Computed values

harmonic transition-state theory on optB88-vdW//rev-vdW-DF2 predicts that the reaction CHC(C)NH* → CHC(C)N* + H* on Co/Si-terminated CoSi2(110) (remark: the same calculation in rev-vdW-DF2 missed its lab check on barriers) has a log10(kf/s⁻¹) at 200 °C of 3.9, a log10(kf/s⁻¹) at 300 °C of 5.5, a log10(kf/s⁻¹) at 400 °C of 6.7 and a log10 of the reverse rate constant in s⁻¹ at 300 °C, per site at unit coverages of 5.4.
harmonic transition-state theory on optB88-vdW//rev-vdW-DF2 predicts that Rh(acac)2* → Rh(CH3C(O)CHC(CH2)O)(acac)* + H* on Rh(100) (acac: acetylacetonate) (remark: the same calculation in rev-vdW-DF2 missed its lab check on barriers) has a log10(kf/s⁻¹) at 200 °C of 9.8, a log10(kf/s⁻¹) at 300 °C of 10.3, a log10(kf/s⁻¹) at 400 °C of 10.6 and a log10 of the reverse rate constant in s⁻¹ at 300 °C, per site at unit coverages of 6.6.
harmonic transition-state theory on r²SCAN+rVV10//rev-vdW-DF2 predicts that Ni(CH2CHCH2)2* dissociation to Ni(CH2CHCH2)(CH2CHCH)* + H* on Ni-terminated δ-Ni2Si(100) (cell axes ordered b < a < c) (remark: the same calculation in rev-vdW-DF2 missed its lab check on barriers) has a log10(kf/s⁻¹) at 200 °C of 6.2, a log10(kf/s⁻¹) at 300 °C of 7.4 and a log10(kf/s⁻¹) at 400 °C of 8.2.
harmonic transition-state theory on RPBE//rev-vdW-DF2 predicts that the reaction Hacac* → acac* + H* on Al/Cu-terminated η2-CuAl(001) (axes b < c < a) (Hacac: acetylacetone (enol), acac: acetylacetonate) (remark: the surface itself rearranges) has a log10(kf/s⁻¹) at 200 °C of 4.7, a log10(kf/s⁻¹) at 300 °C of 6.2, a log10(kf/s⁻¹) at 400 °C of 7.2, a log10 of the reverse rate constant in s⁻¹ at 300 °C, per site at unit coverages of -1.3 and a log10 of the reactive sticking probability at 300 °C of -4.6.
harmonic transition-state theory on r²SCAN+rVV10//rev-vdW-DF2 predicts that the reaction AlH(CH3)2* → AlH(CH3)* + CH3* on Al/Ni-terminated NiAl(110) precovered with 5.3 CH3 per nm² (0.94 nm² cell) (remark: the same calculation in rev-vdW-DF2 missed its lab check on clean surfaces' barriers) has a log10(kf/s⁻¹) at 200 °C of 6.5, a log10(kf/s⁻¹) at 300 °C of 7.5, a log10(kf/s⁻¹) at 400 °C of 8.3, a log10 of the reverse rate constant in s⁻¹ at 300 °C, per site at unit coverages of 8.7 and a log10 of the reactive sticking probability at 300 °C, assuming no blocking by the layer of 0.0.
harmonic transition-state theory on RPBE//rev-vdW-DF2 predicts that the reaction cyclo[CCHCHCHCH]* → CHCHCHCHC* on Si-terminated HfSi(210) (axes b < c < a) (remark: a much lower path may exist) has a log10(kf/s⁻¹) at 200 °C of -6.1, a log10(kf/s⁻¹) at 300 °C of -2.7, a log10(kf/s⁻¹) at 400 °C of -0.3 and a decadic logarithm of the backward rate coefficient in s⁻¹ at 300 °C of 0.9.
harmonic transition-state theory on r²SCAN+rVV10//rev-vdW-DF2 gives the reaction SiCl4* → SiCl3* + Cl* on Si-terminated NiSi2(111) precovered with 5.2 CH2CHCH2 per nm² (1.15 nm² cell) (remark: the same calculation in rev-vdW-DF2 missed its lab check on clean surfaces' barriers; the surface itself rearranges; the layer has a lower arrangement that the search missed; the search may have missed a lower arrangement of the layer; the barrier may be too low, as DFT didn't follow the whole path; may be too fast, as any rise to the separated fragments isn't counted) a log10(kf/s⁻¹) at 200 °C of -13.7, a log10(kf/s⁻¹) at 300 °C of -9.0 and a log10(kf/s⁻¹) at 400 °C of -5.7.
harmonic transition-state theory on rev-vdW-DF2 gives the Mo–(CH3)3CN bond scission step Mo((CH3)3CN)2(N(CH3)2)2* → Mo((CH3)3CN)(N(CH3)2)2* + (CH3)3CN* on an Mo(321) surface carrying 5.4 Al atoms nm⁻² (A = 1.67 nm²) (remark: this method missed its lab check on clean surfaces' barriers; may be too fast, as any rise to the separated fragments isn't counted) a log10(kf/s⁻¹) at 200 °C of 12.9, a log10(kf/s⁻¹) at 300 °C of 13.1, a log10(kf/s⁻¹) at 400 °C of 13.1 and a log10 of the reactive sticking probability at 300 °C of 0.0.
harmonic transition-state theory on RPBE//rev-vdW-DF2 predicts that the reaction Sc(cyclo[CCHCHCHCH])Cp2* → ScCp2* + cyclo[CCHCHCHCH]* on Al/Sc-terminated Al3Sc(111) (remark: the surface itself rearranges; an adsorbate's ring lies on the surface, and has nearly left its metal) has a log10(kf/s⁻¹) at 200 °C of 5.6, a log10(kf/s⁻¹) at 300 °C of 6.8 and a log10(kf/s⁻¹) at 400 °C of 7.6.
harmonic transition-state theory on rev-vdW-DF2 gives the SiBrI* → SiI* + Br* step on ZrSi2(021) with Si termination and axes c < a < b (remark: this method missed its lab check on barriers) a log10(kf/s⁻¹) at 200 °C of 11.3, a log10(kf/s⁻¹) at 300 °C of 11.5, a log10(kf/s⁻¹) at 400 °C of 11.6 and a log10 of the reverse rate constant in s⁻¹ at 300 °C, per site at unit coverages of 3.2.
harmonic transition-state theory on r²SCAN+rVV10//rev-vdW-DF2 predicts that the splitting of surface-bound HCOOH into surface-bound COOH and H on the iridium (111) surface already carrying 1.2 ethylcyclopentadienyl ligands per square nanometer (A = 1.61 nm²) (remark: the same calculation in rev-vdW-DF2 missed its lab check on clean surfaces' barriers) has a log10(kf/s⁻¹) at 200 °C of 6.0, a log10(kf/s⁻¹) at 300 °C of 7.0, a log10(kf/s⁻¹) at 400 °C of 7.7 and a log10 of the reverse rate constant in s⁻¹ at 300 °C, per site at unit coverages of -1.1.
harmonic transition-state theory on optB88-vdW//rev-vdW-DF2 gives RuCl2(CO)3* → RuCl(CO)3* + Cl* on Ru(0001) precovered with 7.9 O/nm² (A = 1.02 nm²) (remark: the same calculation in rev-vdW-DF2 missed its lab check on clean surfaces' barriers; the barrier may be too high, as the path starts above the reactants' lowest state; may be too fast, as any rise to the separated fragments isn't counted) a log10(kf/s⁻¹) at 200 °C of 5.2, a log10(kf/s⁻¹) at 300 °C of 6.5, a log10(kf/s⁻¹) at 400 °C of 7.3 and a log10 of the reactive sticking probability at 300 °C, assuming no blocking by the layer of 0.0.
harmonic transition-state theory on rev-vdW-DF2 predicts that SiH2Cl2(ads) → SiH2Cl(ads) + Cl(ads) on Si-terminated PtSi(011), axes b < a < c, at an F precoverage of 5.1 nm⁻² (A = 1.58 nm²) (remark: this method missed its lab check on clean surfaces' barriers) has a log10(kf/s⁻¹) at 200 °C of -7.3, a log10(kf/s⁻¹) at 300 °C of -4.0, a log10(kf/s⁻¹) at 400 °C of -1.7 and a log10 of the reactive sticking probability at 300 °C, assuming no blocking by the layer of -17.3.
harmonic transition-state theory on rev-vdW-DF2 gives cleavage of hydrogen from surface-bound HCHO, with HCO and H both staying adsorbed, on Ni2Al3(10-11) terminated by aluminum (remark: this method missed its lab check on barriers; the barrier may be too low, as DFT didn't follow the whole path) a log10(kf/s⁻¹) at 200 °C of 5.3, a log10(kf/s⁻¹) at 300 °C of 6.7, a log10(kf/s⁻¹) at 400 °C of 7.7, a log10 of the reverse rate constant in s⁻¹ at 300 °C, per site at unit coverages of 3.5 and a log10 of the reactive sticking probability at 300 °C of 0.0.
harmonic transition-state theory on optB88-vdW//rev-vdW-DF2 gives chlorine loss from adsorbed SiCl3CH3 (SiCl3CH3* → SiCl2CH3* + Cl*) on the Si/Ti-terminated C54-TiSi2(131) slab with bulk axes a < b < c (remark: the same calculation in rev-vdW-DF2 missed its lab check on barriers) a log10(kf/s⁻¹) at 200 °C of 9.7, a log10(kf/s⁻¹) at 300 °C of 10.2, a log10(kf/s⁻¹) at 400 °C of 10.5, a log10 of the reverse rate constant in s⁻¹ at 300 °C, per site at unit coverages of -8.5 and a log10 of the reactive sticking probability at 300 °C of 0.0.
harmonic transition-state theory on RPBE//rev-vdW-DF2 gives the reaction MoOBr3* → MoBr3* + O* on Si-terminated hexagonal MoSi2(10-11) (remark: the surface itself rearranges; further bonds break past the saddle) a log10(kf/s⁻¹) at 200 °C of 6.9, a log10(kf/s⁻¹) at 300 °C of 8.0, a log10(kf/s⁻¹) at 400 °C of 8.7 and a log10 of the reverse rate constant in s⁻¹ at 300 °C, per site at unit coverages of 5.7.
harmonic transition-state theory on rev-vdW-DF2 gives the elementary step SiH(CH3)2* + * → SiHCH3* + CH3* on Pt(111) (remark: this method missed its lab check on barriers; an earlier saddle may be higher; a reactant or product has no intact minimum; further bonds break past the saddle) a log10(kf/s⁻¹) at 200 °C of 11.2, a log10(kf/s⁻¹) at 300 °C of 11.3 and a log10(kf/s⁻¹) at 400 °C of 11.3.
harmonic transition-state theory on rev-vdW-DF2 gives the ZrCl2–Cl bond-breaking step ZrCl3* → ZrCl2* + Cl* on Al-terminated D023-ZrAl3(110) (remark: this method missed its lab check on barriers) a log10(kf/s⁻¹) at 200 °C of 8.4, a log10(kf/s⁻¹) at 300 °C of 9.1, a log10(kf/s⁻¹) at 400 °C of 9.6 and a log10 of the reverse rate constant in s⁻¹ at 300 °C, per site at unit coverages of 7.3.
harmonic transition-state theory on RPBE//rev-vdW-DF2 predicts that the reaction Mo(Cp)* + H* → Mo* + CpH* on Si-terminated Mo5Si3(110) has a log10 of the forward reaction rate per site in s⁻¹ at unit coverages and 200 °C of -27.2, a log10 of the forward reaction rate per site in s⁻¹ at unit coverages and 300 °C of -20.2, a log10 of the forward reaction rate per site in s⁻¹ at unit coverages and 400 °C of -15.3 and a log10 of the reverse rate constant in s⁻¹ at 300 °C, per site at unit coverages of 2.6.
harmonic transition-state theory on optB88-vdW//rev-vdW-DF2 gives the reaction Ni(iPr-amd)2* → Ni(CH3CH(CH2)NC(CH3)NCH(CH3)CH3)(iPr-amd)* + H* on Ni/Si-terminated NiSi(010) (axes b < a < c) (iPr-amd: N,N'-diisopropylacetamidinate) (remark: the same calculation in rev-vdW-DF2 missed its lab check on barriers; the surface itself rearranges) a log10(kf/s⁻¹) at 200 °C of 0.8, a log10(kf/s⁻¹) at 300 °C of 2.8, a log10(kf/s⁻¹) at 400 °C of 4.3, a log10 of the reverse rate constant in s⁻¹ at 300 °C, per site at unit coverages of -9.5 and a log10 of the reactive sticking probability at 300 °C of 0.0.
harmonic transition-state theory on r²SCAN+rVV10//rev-vdW-DF2 gives the reaction Ta(CH3O)3(NH)* + H* → Ta(CH3O)2(NH)* + CH3OH* on N-terminated ε-TaN(10-11) (remark: the same calculation in rev-vdW-DF2 missed its lab check on barriers; a lower path, on which other bonds change too, may exist; only an estimate, as no saddle converged) a log10 of the forward reaction rate per site in s⁻¹ at unit coverages and 200 °C of -10.7, a log10 of the forward reaction rate per site in s⁻¹ at unit coverages and 300 °C of -6.2, a log10 of the forward reaction rate per site in s⁻¹ at unit coverages and 400 °C of -3.1 and a log10 of the reverse rate constant in s⁻¹ at 300 °C, per site at unit coverages of 1.6.
harmonic transition-state theory on RPBE//rev-vdW-DF2 gives the reaction Al(hfac)* → Al* + hfac* on Al/Cu-terminated θ-CuAl2(101) (hfac: hexafluoroacetylacetonate) (remark: a much lower path may exist) a log10(kf/s⁻¹) at 200 °C of 3.2, a log10(kf/s⁻¹) at 300 °C of 4.9 and a log10(kf/s⁻¹) at 400 °C of 6.2.
harmonic transition-state theory on optB88-vdW//rev-vdW-DF2 gives the reaction H2* → 2 H* on Al/Co-terminated CoAl(110) precovered with 7.7 CH3 per nm² (0.91 nm² cell) (remark: the same calculation in rev-vdW-DF2 missed its lab check on clean surfaces' barriers; it may split as it lands) a log10(kf/s⁻¹) at 200 °C of -2.9, a log10(kf/s⁻¹) at 300 °C of -0.7 and a log10(kf/s⁻¹) at 400 °C of 0.9.
harmonic transition-state theory on r²SCAN+rVV10//rev-vdW-DF2 predicts that the splitting of surface-bound SiI3 into surface-bound SiI2 and I on the Co/Si-terminated (100) face of CoSi already carrying 7.7 adsorbed oxygen atoms per square nanometer (A = 1.17 nm²) (remark: the same calculation in rev-vdW-DF2 missed its lab check on clean surfaces' barriers; the surface itself rearranges; the energy of spin polarization is rev-vdW-DF2's; the layer rearranges into a lower form than its reference; the layer has a lower arrangement that the search missed; the saddle has no imaginary mode on a rigid slab; counts from the reactant's rearranged layer; the slab's lower magnetic state isn't used) has a log10(kf/s⁻¹) at 200 °C of 9.9, a log10(kf/s⁻¹) at 300 °C of 10.4 and a log10(kf/s⁻¹) at 400 °C of 10.7.